Simulation summary

Calculations on orthorhombic Hg3ZnS2Se2 in Fmm2, orthorhombic with HLE16 yield a hole mass (harmonic mean over directions) of 0.273 m_e. With r²SCAN+D3(BJ), we obtain for rhombohedral Bi2Sr3Se6 in R-3m, rhombohedral (uniaxial ε_[1-100] = +2.4%, ε_⊥ = 0) a hole mass (harmonic mean over directions) of 0.797 m_e, an energy relative to the unstrained cell of 4.082 meV/atom and a uniaxial stress, positive in tension of 1.884 GPa. Calculations on triclinic CH8N4O4S in P-1, triclinic (under 2 GPa) with optB88-vdW (remark: doubtful) yield a hole mass (harmonic mean over directions) of 7.226 m_e. Calculations on monoclinic AlInCu2O4 in P2/m, monoclinic with DFT-PBEsol yield a hole mass (harmonic mean over directions) of 1.147 m_e, a shear modulus (Hill average) of 54.74 GPa, a Young's modulus (Hill average) of 147.0 GPa, a Poisson's ratio (Hill average) of 0.342 and a longitudinal speed of sound in a polycrystal of 6.231 km/s.